DFT results

hydroxylated m-ZrO2(-111), bridging OH coverage 4.5 nm⁻², reaction O-H* + MoO2Cl2 → O-MoO2Cl* + HCl at a full inhibitor layer of butylphosphonic acid (bound by BuPO3H2 + OH* → PC4H10O3* + H2O; 4.5 per nm²), cell footprint 1.33 nm² by ωB97M-V//r2SCAN+rVV10 (remark: not checked against measurements; from a constrained structure, not a true saddle; the reference layer relaxed to a lower form) -> transition-state energy (relative to the separated reactants) 3.02 eV, activation barrier (from the adsorbed state) 3.58 eV, shift of the transition-state energy by the inhibitor (inhibited less uninhibited surface, each at its best site) 5.17 eV
amorphous Al2O3 surface with an OH density of 7.2 nm⁻², reaction [C8H17S]* + MoO2Cl2 → Cl* + [C8H17S]MoO2Cl at a full inhibitor layer of 1-octanethiol (bound by OctSH + OH* → C8H17S* + H2O; 4.5 per nm²), less one molecule per cell,, cell footprint 1.11 nm² by r2SCAN+rVV10 (remark: not checked against measurements; from a constrained structure, not a true saddle; one patch of a glass that a learned potential made; the slab has a lower form; the true top may be higher) -> transition-state energy (relative to the separated reactants) -0.53 eV, activation barrier (from the adsorbed state) 0.44 eV
amorphous Si3N4 with 4.3 NH2 and 4.3 NH per nm², reaction N-H* + Hf(NEtMe)4 → N-Hf(NEtMe)3* + HNEtMe (Hf(NEtMe)4 = tetrakis(ethylmethylamido)hafnium) at a full inhibitor layer of acetylacetone (enol) (bound by Hacac + NH2* → C5H7O2* + NH3; 3.4 per nm²), less one molecule per cell,, 1.16 nm² cell by optB88-vdW//r2SCAN+rVV10 (remark: not checked against measurements; from a constrained structure, not a true saddle; its edge-sharing tetrahedra may be unusually reactive; one patch of a glass that a learned potential made; the slab has a lower form) -> transition-state energy (relative to the separated reactants) 1.12 eV, shift of the transition-state energy by the inhibitor (inhibited less uninhibited surface, each at its best site) 2.07 eV
amorphous HfO2 surface with an OH density of 6.7 nm⁻², reaction O-[C4H12NSi]* + Ru(EtCp)2 → O-Ru(EtCp)* + [C4H12NSi]EtCp (Ru(EtCp)2 = bis(ethylcyclopentadienyl)ruthenium) at a full inhibitor layer of bis(dimethylamino)dimethylsilane (bound by SiMe2(NMe2)2 + H* → SiC4H12N* + C2H7N; 1.7 per nm²), cell footprint 1.19 nm² by r2SCAN+rVV10 (remark: not checked against measurements; from a constrained structure, not a true saddle; one patch of a glass that a learned potential made) -> transition-state energy (relative to the separated reactants) 4.53 eV, activation barrier (from the adsorbed state) 5.32 eV
pristine TiN(100), reaction [C4H4N]* + MoO2Cl2 → Cl* + [C4H4N]MoO2Cl* at a full inhibitor layer of pyrrole (bound by pyrrole → C4H4N* + ½ H2; 3.9 per nm²), cell footprint 1.78 nm² by r2SCAN+rVV10 (remark: not checked against measurements; its electronic state is in doubt; other bonds change too) -> transition-state energy (relative to the separated reactants) -1.46 eV, activation barrier (from the adsorbed state) 0.95 eV
Mo(110) (clean surface), reaction Mo(CO)6 → Mo(CO)5* + CO* at a full inhibitor layer of trimethylamine (bound by NMe3 → C3H8N* + ½ H2; 3.3 per nm²), less one molecule per cell,, cell footprint 1.54 nm² by rev-vdW-DF2//r2SCAN+rVV10 (remark: not checked against measurements; from a constrained structure, not a true saddle; the inhibitors move aside, over an unknown barrier) -> transition-state energy (relative to the separated reactants) -4.15 eV, shift of the transition-state energy by the inhibitor (inhibited less uninhibited surface, each at its best site) 0.48 eV
amorphous Ta2O5 with 4.7 OH per nm², reaction MoCl5 → MoCl4* + Cl* at a full inhibitor layer of acetylacetone (enol) (bound by Hacac + OH* → C5H7O2* + H2O; 3.1 per nm²), 1.27 nm² cell by HSE06-D3(BJ)//r2SCAN+rVV10 (remark: not checked against measurements; from a constrained structure, not a true saddle; one patch of a glass that a learned potential made; other bonds change too; the slab has a lower form) -> transition-state energy (relative to the separated reactants) -0.61 eV, activation barrier (from the adsorbed state) 0.50 eV
Ru(0001) (clean surface), reaction RuCp2 → C10H9Ru* + H* (by C-H scission; RuCp2 = bis(cyclopentadienyl)ruthenium), cell footprint 1.01 nm² by RPBE//r2SCAN+rVV10 (remark: r2SCAN+rVV10 missed its lab check on barriers; a higher saddle may lie on the way) -> transition-state energy (relative to the separated reactants) 0.78 eV
amorphous SiO2 surface with an OH density of 4.1 nm⁻², reaction [C2F3O2]* + Ru(tmm)(CO)3 → [C2F3O2]Ru(tmm)(CO)2* + CO (Ru(tmm)(CO)3 = tricarbonyl(trimethylenemethane)ruthenium) at a full inhibitor layer of CF3COOH (bound by CF3COOH + OH* → C2O2F3* + H2O; 3.4 per nm²), cell footprint 1.45 nm² by ωB97M-V//r2SCAN+rVV10 (remark: not checked against measurements; an unconfirmed saddle; one patch of a glass that a learned potential made; the slab has a lower form) -> transition-state energy (relative to the separated reactants) 1.17 eV, activation barrier (from the adsorbed state) 1.79 eV
amorphous TiO2 with 4.1 OH per nm², reaction O-H* + Ti(NMe2)4 → O-Ti(NMe2)3* + HNMe2 (Ti(NMe2)4 = tetrakis(dimethylamido)titanium) at a full inhibitor layer of aniline (bound by aniline + OH* → C6H6N* + H2O; 2.7 per nm²), less one molecule per cell,, 1.46 nm² cell by optB88-vdW//r2SCAN+rVV10 (remark: not checked against measurements; one patch of a glass that a learned potential made) -> transition-state energy (relative to the separated reactants) -1.02 eV, activation barrier (from the adsorbed state) 0.70 eV, reaction energy (from the separated reactants to the adsorbed products) -2.81 eV, reaction energy (from the separated reactants to the separated products) -2.34 eV
organosilicate glass (SiCOH) with CH3/Si = 1 (Si22C22O33H66 model), reaction Si-CH3 + HF → Si-F + CH4 of one molecule with one Si-CH3 bond, lowest of all such bonds tested by rev-vdW-DF2 on r2SCAN+rVV10 geometries (remark: barely checked against measurements; the glass is a bond-switching model; probably about 0.2 eV too low, to judge by coupled cluster on molecules) -> transition-state energy (relative to the free gas and the empty glass) 1.23 eV
W(110) (clean surface), reaction [C4H7O]* + HfCp(NMe2)3 → NMe2* + [C4H7O]Hf(C5H5)(NMe2)2* (HfCp(NMe2)3 = (cyclopentadienyl)tris(dimethylamido)hafnium) at a full inhibitor layer of butanal (bound by butanal → C4H7O* + ½ H2; 4.0 per nm²), cell footprint 1.48 nm² by r2SCAN+rVV10 (remark: not checked against measurements; from a constrained structure, not a true saddle) -> transition-state energy (relative to the separated reactants) 3.73 eV, activation barrier (from the adsorbed state) 4.43 eV